PtAg4H (platinum silver hydride) (R-3m), (0001)-oriented surface by r2SCAN+D4 -> work function 4.80 eV
half-Heusler LuNiSb (F-43m), (100)-oriented surface, NM calculation by r²SCAN -> work function 3.37 eV
DyNiSb2 (P4/nmm), (102) surface, no spin by r²SCAN -> work function 4.44 eV
Hf3C2N (P-3m1), (01-13)-oriented surface by r²SCAN -> work function 3.42 eV
WMo6 intermetallic (R-3m), (11-23)-oriented surface by r2SCAN+D4 -> work function 4.03 eV
Rh3ZnGa2 (P4/mmm), (103) surface by r²SCAN -> work function 4.75 eV
W5B2C4 (P6_3/mmc), (11-20)-oriented surface by r²SCAN -> work function 4.62 eV
Rh3Sn2Bi intermetallic (P-62m), (0001)-oriented surface by r²SCAN -> work function 4.25 eV
orthorhombic Ti3Sn, (221)-oriented surface by r²SCAN -> work function 4.09 eV
CaLaRu intermetallic (P4/mmm), (114)-oriented surface by r²SCAN -> work function 2.68 eV
BeWN2 (P63mc), (10-10) surface by r2SCAN+rVV10 -> work function 4.22 eV
Nb4SeS3 (P-6m2), (11-20)-oriented surface by GGA-PBEsol -> work function 4.19 eV
Y3GaN (yttrium gallium nitride) (Pm-3m), (110)-oriented surface by r²SCAN -> work function 2.69 eV
ScMnRh2 intermetallic (P4/mmm), (102)-oriented surface by r²SCAN -> work function 4.07 eV
HfTiN2 (hafnium titanium nitride) (Fd-3m), (100)-oriented surface by r²SCAN -> work function 2.36 eV
Sr6Ca2ScO9 (strontium calcium scandium oxide) (P-31m), (2-1-12)-oriented surface by r²SCAN -> work function 2.89 eV
TaAu2 intermetallic (P6/mmm), (10-12)-oriented surface by r2SCAN+rVV10 -> work function 4.70 eV
TaPt3 intermetallic (Pmmn), (001)-oriented surface by r²SCAN -> work function 5.24 eV
TiTc2Si (Fm-3m), (311) surface by r²SCAN -> work function 3.82 eV
TaVTc2 intermetallic (Fm-3m), (211)-oriented surface by r²SCAN -> work function 3.98 eV
Fe3Ni intermetallic (P4/mmm), (101)-oriented surface by r²SCAN -> work function 4.37 eV
K6O (potassium oxide) (P-3m1), (11-23)-oriented surface by r²SCAN -> work function 2.15 eV
ZrNi2BeBC (I4mm), (110) surface, no spin by r²SCAN -> work function 3.99 eV
Sc4Rh3Ir intermetallic (I4/mmm), (114)-oriented surface by r²SCAN -> work function 4.05 eV